According to r2SCAN+rVV10, Bi2 Hg1 Se4 (C2/m) has a theoretical density of 7.81 g/cc, a formation energy with respect to competing phases of -6 meV/atom and a cohesive energy of 2.77 eV/atom.
At the GGA-PBE level, CsLa2Ti2NbO10 (P4/mmm) shows an enthalpy of formation of -3.02 eV/atom.
At the r²SCAN level, ordered NiSe₀.₅S₀.₅ (P-6m2) shows a V/N of 15.1 Å³/atom.
At the GGA-PBE level, half-Heusler LiGaSi shows a calculated minimum vertical gap between the valence and conduction bands of 1.07 eV.
According to r2SCAN+U, Cr3 Li1 Mn2 O8 (R3m) has a largest site-resolved magnetic moment of 3.96 Bohr magnetons, a saturation magnetic polarisation Js of 0.56 T and an energy advantage of parallel spin alignment over the best alternative arrangement of -10 meV per magnetic atom.
According to r2SCANh, Lu1 O8 Rb1 W2 (C2/c) has an enthalpy of formation of -2.73 eV/atom.
According to r2SCAN+U, Li3CrF6 (R-3) has a V/N of 10.0 Å³/atom.
According to PBE+U linear response, iron(III) vanadate (I4₁md) (transition: Néel) has a Weiss constant θ from linear-response Jij of -432 K, a linear-response magnon bandwidth W of 32 meV and a magnon velocity from linear response of 9.7 km s⁻¹.
According to r²SCAN, Ba2 Co1 Cu2 O7 Y1 (Pmmm) has a largest site-resolved magnetic moment of 2.01 Bohr magnetons, a saturation magnetic polarisation Js of 0.00 T, an absolute value of the spin polarization at EF of 0.0 % and an energy advantage of parallel spin alignment over the best alternative arrangement of -8 meV per magnetic atom.
According to HSE, Au1 Cs1 Te1 (Pmma) has a calculated minimum vertical gap between the valence and conduction bands of 1.82 eV.
At the PBEsol+DMFT at 600 K with a fixed double counting, paramagnetic level, C14 Mo₂Co₃Si (double counting: fixed, kelvin: 600) shows a band gap of the paramagnetic state from DMFT of 0.0 eV, a mass enhancement m*/m from DFT+DMFT of 1.3, a Sommerfeld coefficient γ per formula unit from DMFT of 27.7 mJ/(mol K²), a largest persistent on-site moment along one axis in the paramagnetic DMFT solution of 0.2 Bohr magnetons and a maximum root-mean-square z component of the instantaneous local moment in DMFT of 1.78 Bohr magnetons.
At the r²SCAN level, Au5 K3 Tl1 (Imma) shows a theoretical density of 9.14 g/cc, a formation energy with respect to competing phases of -5 meV/atom, a cohesive energy of 2.75 eV/atom and a Fermi-level density of states of 0.275 per eV per atom.
At the a study of an altermagnet's splitting in HSE06 (with r2SCAN's k-mesh correction) level, double perovskite Sr₂ErRuO₆ (remark: from a coarse k-mesh) shows a mean altermagnetic spin-splitting energy calculated with the HSE06 hybrid functional of 0.017 eV.
According to r2SCAN+rVV10, Cu8 K3 Se8 (P4/mmm) has a theoretical density of 5.05 g/cc, a formation energy with respect to competing phases of 11 meV/atom, a cohesive energy of 3.56 eV/atom and a Fermi-level density of states of 0.45 per eV per atom.
According to r2SCAN+rVV10, Br6 Cs2 Cu1 Rh1 (Fm-3m) has a magnetization M of 0.00 μB per atom.
At the HSEsol level, antifluorite Be₂Si shows a theoretical density of 2.11 g/cc.